According to ωB97M-V/SMD//B3LYP-D4 with no outer waters, [WO2(C9H6NO)(OH)2]⁻(aq) (distorted octahedral, singlet, ligand bound by 1 phenolic O and 1 ring N; ligand, in any protonation state: 8-hydroxyquinolinate) has an intrinsic atomic orbital charge on W of 2.03 e, an intrinsic atomic orbital charge on the 8-hydroxyquinolinate ligand of -0.49 e, a mean intrinsic atomic orbital charge per oxo ligand of -0.78 e, a mean intrinsic atomic orbital charge per hydroxide ligand of -0.49 e and an intrinsic atomic orbital charge on the most positive H of 0.396 e.

According to r2SCAN, a pair made of substitutional P on the Te site and substitutional P on the Te site in sphalerite-type CdTe (charge +2, C1 symmetry, local vibrational mode: the 3rd highest of 7 found about its light atoms, shared by the defect's P and P) has a harmonic wavenumber of 308 cm-1 and a harmonic wavenumber (64-site cell, one k-point) of 314 cm-1.

According to PBEsol + SOC + Landauer transport, Mo at the Σ9 symmetric tilt GB in bcc W with boundary plane (114) and tilt axis [1-10] (substitutional (W replaced), solute loading 4.69 atoms per nm²) (remark: the same calculation in r2SCAN missed its lab check on pure metals' clean boundaries; may not be converged) has a specific resistance added to the clean boundary's of -0.030 fΩ m², a specific resistance of 1.57 fΩ m², a mean electron reflection probability of 55.9 % and a Landauer conductance per area of 0.3559 ×10¹⁵ S/m².

According to B3LYP-D4/C-PCM, the first transition state in the aqueous oxidation of the Si-H bond of Si(OSiH3)2(SiH3)-H (a cluster model of silicon's native oxide) by H2O2 with NH3 (3 further explicit waters, etchant at 1 mol/L, its parts already together, multistep oxidation; at this point: Si-O forms and H transfer) has a Si-H distance (bond to the leaving group) of 1.474 Å, a magnitude of the imaginary frequency of 800 cm-1, a Si-O distance (forming bond) of 2.652 Å and an angle between the forming bond and the bond to the leaving group of 72 degrees.

According to HSE06, Al on Hf's site near the interface of amorphous HfO2 on amorphous Al2O3 (1.1 Å into the amorphous HfO2 from interface 2, at a site bonded to 6 O) (remark: one site in one model; includes a wider rearrangement of the stack; involves a charge at which the stack's own anions bond to each other; not converged with the cell's size; this method missed its lab check) has an effective correlation energy U (charge 0) of -0.13 eV.

At the LAK on r2SCAN geometries level, an In atom (bonded to 6 O; 3.44 Å from the defect) at an O vacancy holding one H (charge +1; as H on metal; the missing O was bonded to 2 In and 2 Ga; nearest metals Ga at 1.6 Å, In at 2.2 Å, In at 2.3 Å, Ga at 2.6 Å and Ga at 3.6 Å) in a-InGaO (In:Ga = 1:1) (remark: such values missed their lab check, which had only other elements; a learned potential made the glass; the sign means little, as η is near 1) shows a quadrupole coupling C_Q of ¹¹⁵In of 233 MHz.

According to r2SCAN, an O atom (bonded to 2 In and 2 Zn; 2.98 Å from the defect) at interstitial H (charge +1; as a hydroxyl; nearest metals Zn at 2.3 Å, Zn at 2.4 Å, In at 2.6 Å, In at 2.8 Å and In at 2.9 Å) in a-InZnO (In:Zn = 1:3) (remark: not checked against measurements; a learned potential made the glass; without the cell's charged background, about 0.2 eV higher per unit of positive charge; with the core hole its sign may differ) has an initial-state O 1s binding-energy shift (relative to its element's mean in the defect-free film) of 0.25 eV and an initial-state O 1s binding-energy shift (relative to the same atom without the defect) of 0.40 eV.

According to LDA, anatase TiO2:Al,Mo (2 Al and 1 Mo at Ti sites, 16-formula-unit cell) (energetically preferred among sampled configurations, mechanically free) (remark: the same calculation in r2SCAN+rVV10 missed its lab check; these methods wrongly put other TiO2 phases below rutile) has an energy relative to the rutile phase of 2.7 meV per formula unit.